Calculated properties

## Ti2Cu3 (I4/mmm), under biaxial strain of +1% in the (001) plane, other dimensions fixed
SevenNet-l3i5 (machine-learned potential) results
elastic strain energy: 2.311 meV atom⁻¹
mean in-plane normal stress in the tension-positive convention: 2.589 GPa

## As4Te5 (P21/m)
rev-vdW-DF2 results
calculated min. direct gap: 0.599 eV

## HgZnSeTe (Pmn21)
Stillinger-Weber (force field) results
shear modulus (VRH average): 21.31 GPa
VRH-averaged elastic modulus E: 56.90 GPa
VRH Poisson's ratio: 0.335
longitudinal sound velocity vl (polycrystalline): 3.488 km s⁻¹
polycrystalline transverse sound velocity: 1.738 km s⁻¹
θD^el: 191.6 K

## ZnWN2 (P63mc), at 5 GPa
DFT-HSE06 results
remark: doubtful
calculated min. direct gap: 2.017 eV